DFT results

At the transition-state theory on r2SCAN+rVV10 level, the reaction [C6H5N]H* + Ru(EtCp)2 → [C6H5N]Ru(EtCp)* + EtCpH (Ru(EtCp)2 = bis(ethylcyclopentadienyl)ruthenium) at a full inhibitor layer of aniline (bound by aniline → C6H6N* + H*; 1.7 per nm²) on adsorbate-free amorphous HfO₂ (1.19 nm² cell, gas at 10 Pa) (remark: not checked against measurements; crowded by its periodic images; one patch of a glass that a learned potential made; with estimated vibrations) shows an Arrhenius parameter E_a for the rate constant from the adsorbed state at 250 °C of 3.26 eV, a log10 of the frequency factor for reaction of the adsorbed molecule in s⁻¹ at 250 °C of 13.9 and a log10 of the forward rate constant from the adsorbed state (s⁻¹) at 250 °C of -17.5.